When O9ScV3 (space group C2/c, no. 15) is calculated with r2SCAN, the shear modulus is 23.6 GPa, the Young's modulus is 57.6 GPa, the Poisson ratio is 0.22, the density is 2.66 g/cm³, the hydrostatic bulk modulus is 32.5 GPa and the universal anisotropy index is 0.76. We ran r2SCAN on Al3La2Mn (space group R-3m, no. 166) and found that its electrons per atom (filled shells, La 5d) is 2.4, its band centre from the Fermi level (filled shells, La 5d) is -1.99 eV, its electrons per atom (filled shells, La 4f) is 0.2, its band centre from the Fermi level (filled shells, La 4f) is -1.29 eV, its electrons per atom (filled shells, Mn 3d) is 5.4 and its band centre from the Fermi level (filled shells, Mn 3d) is -3.18 eV.